First-principles data

| Formula | Symmetry | System | Method | Remark | Result |
|---|---|---|---|---|---|
| wurtzite-stannite Ag2HgSnSe4 | - | Hg-on-Ag antisite defect (Hg_{Ag}) | HSE06 | - | transition level above valence band (+1/0) 0.47 eV; transition level below conduction band (+1/0) 0.00 eV |
| YInO3 | P63cm | interstitial H | DD-RSH-CAM | - | transition level above valence band (+1/-1) 4.32 eV; transition level below conduction band (+1/-1) 0.45 eV |
| 4H-SiC | - | complex of Cl at the C position and P at the C position (Cl_{C}–P_{C}) | HSE06 | Cl_C–P_C(+4) may not be converged | transition level above valence band (+4/+3) 1.32 eV; transition level below conduction band (+4/+3) 1.82 eV |
| AgIn3P2Se2 | P-4m2 | vacant P site (Va_{P}) | HSE06 | further charges may be stable | transition level above valence band (+1/-1) 0.71 eV; transition level below conduction band (+1/-1) 0.23 eV |
| Mg4P6N12S | I-43m | Mg vacancy | HSE06 | - | transition level above valence band (-1/-2) 1.88 eV; transition level below conduction band (-1/-2) 4.47 eV |
| luzonite-type In0.25Ga0.75As | - | H interstitial defect (H_{i}) | r²SCAN+rVV10 with HSE06 band edges | - | transition level above valence band (+1/-1) 0.78 eV; transition level below conduction band (+1/-1) 0.22 eV |
| CaCuAs | P63/mmc | Se at the As position (Se_{As}) | HSE06 | - | transition level above valence band (+1/0) 0.49 eV; transition level below conduction band (+1/0) 0.02 eV |
| YScO2Se | P21/m | Mg at the Y position (Mg_{Y}) | r²SCAN with HSE06 band edges | further charges may be stable | transition level above valence band (0/-1) 0.53 eV; transition level below conduction band (0/-1) 2.72 eV |
| KCuS | Pnma | S self-interstitial (S_{i}) | DD-RSH-CAM | further charges may be stable | transition level above valence band (0/-1) 2.10 eV; transition level below conduction band (0/-1) 2.56 eV; transition level above valence band (-1/-2) 3.94 eV; transition level below conduction band (-1/-2) 0.72 eV |
| Ag2Ta4O11 | R-3c | Ta-on-Ag antisite defect (Ta_{Ag}) | r²SCAN with HSE06 band edges | further charges may be stable | transition level above valence band (+4/+3) 3.43 eV; transition level below conduction band (+4/+3) 0.70 eV |
| MgTe | F-43m | Sb on Te's site | r²SCAN+rVV10 with HSE06 band edges | - | transition level above valence band (+2/+1) 0.06 eV; transition level below conduction band (+2/+1) 3.28 eV; transition level above valence band (+1/0) 0.57 eV; transition level below conduction band (+1/0) 2.76 eV; transition level above valence band (0/-1) 1.27 eV; transition level below conduction band (0/-1) 2.06 eV |
| diamond cubic Si | Fd-3m | interstitial H | r2SCAN | - | transition level above valence band (+1/-1) 0.56 eV |
| KNaS | Pnma | Sr on K's site | HSE06 | further charges may be stable | transition level above valence band (+1/0) 3.54 eV; transition level below conduction band (+1/0) 0.07 eV |
| BaTi4O9 | Pmmn | Ti vacancy, site 4e at 0.25 0.54 0.69 | r²SCAN with HSE06 band edges | - | transition level above valence band (+2/+1) 0.51 eV; transition level below conduction band (+2/+1) 3.93 eV; transition level above valence band (+1/0) 1.24 eV; transition level below conduction band (+1/0) 3.20 eV; transition level above valence band (0/-1) 1.83 eV; transition level below conduction band (0/-1) 2.60 eV |
| ordered MgTe0.5Se0.5 | I-42d | F at the Te position (F_{Te}) | HSE06 | further charges may be stable | transition level above valence band (+1/-1) 2.61 eV; transition level below conduction band (+1/-1) 0.66 eV |
| MgSnAsP | I212121 | Sn vacancy | r²SCAN+rVV10 with HSE06 band edges | further charges may be stable | transition level above valence band (+2/+1) 0.22 eV; transition level below conduction band (+2/+1) 1.49 eV; transition level above valence band (+1/0) 0.34 eV; transition level below conduction band (+1/0) 1.37 eV |
| monoclinic HfO2 | P21/c | complex of Ca at the Hf position and Si at the Hf position (Ca_{Hf}–Si_{Hf}) | r2SCAN | the host may rearrange around Ca_Hf–Si_Hf(+1); a lower state of Ca_Hf–Si_Hf(+1) may be missing; the host may rearrange around Ca_Hf–Si_Hf(0) | transition level above valence band (+1/0) -0.07 eV |
| ZrO2 | P42/nmc | interstitial Al | r²SCAN with HSE06 band edges | further charges may be stable | transition level above valence band (+3/+2) 4.86 eV; transition level below conduction band (+3/+2) 0.85 eV; transition level above valence band (+2/+1) 5.05 eV; transition level below conduction band (+2/+1) 0.65 eV |
| sulvanite Cu3NbTe4 | P-43m | Nb on Cu's site | HSE06 | - | transition level above valence band (+1/0) 0.50 eV; transition level below conduction band (+1/0) 1.02 eV; transition level above valence band (0/-1) 1.18 eV; transition level below conduction band (0/-1) 0.35 eV |
| cubic pyrochlore Y2Ge2O7 | - | Ge-on-Y antisite defect (Ge_{Y}) | DD-RSH-CAM | - | transition level above valence band (+1/-1) 4.47 eV; transition level below conduction band (+1/-1) 2.08 eV |
| ordered Hf0.5Zr0.5O2 | Pc | complex of W at the Hf position and a vacant O site (W_{Hf}–Va_{O}), an ordered alloy | r2SCAN | - | transition level above valence band (+4/+3) 2.34 eV; transition level above valence band (+3/+2) 2.37 eV; transition level above valence band (+2/+1) 2.69 eV; transition level above valence band (+1/0) 3.06 eV; transition level above valence band (0/-2) 3.75 eV |
| double perovskite Sr2MgUO6 | - | vacant Sr site (Va_{Sr}) | HSE06 | - | transition level above valence band (+1/-2) 1.15 eV; transition level below conduction band (+1/-2) 2.88 eV |
| AgCu2SbS4 | I-42m | Sr on Ag's site | HSE06 | - | transition level above valence band (+1/0) 0.71 eV; transition level below conduction band (+1/0) 0.00 eV |
| TeSe5 | C2 | vacant Se site (Va_{Se}), site 4c at 0.11 0.61 0.34 | HSE06 | - | transition level above valence band (+2/+1) 0.28 eV; transition level below conduction band (+2/+1) 1.10 eV; transition level above valence band (-1/-2) 0.83 eV; transition level below conduction band (-1/-2) 0.55 eV |